{"formula": "TiN(111), with a full layer of O in the places of the next N", "case": "surface Ti atom (bonded to 6 N; 3.4 Å below the surface's top heavy atom; one of 12 alike)", "xc": "r²SCAN on r²SCAN+rVV10 geometries", "remark": "an idealized termination", "initial-state Bader charge of Ti (no core hole) [e]": 1.79, "q_Bader(Ti) with the core hole (hole charge included) [e]": 1.42}
{"formula": "bare C54-TiSi2(001)", "case": "surface Ti atom (bonded to 8 Si, and to Cl and Al of the adsorbate; 0.1 Å above the adsorbate-free surface's top heavy atom) beside intact adsorbed AlCl3, coverage 0.64 per nm²", "xc": "r²SCAN on r²SCAN+rVV10 geometries", "remark": "the thin slab distorts; the surface is metastable, as it has a lower form; at best metastable, as a reacted form is lower; a bond of the surface opens", "initial-state Bader charge of Ti (no core hole) [e]": 1.35, "q_Bader(Ti) with the core hole (hole charge included) [e]": 0.95}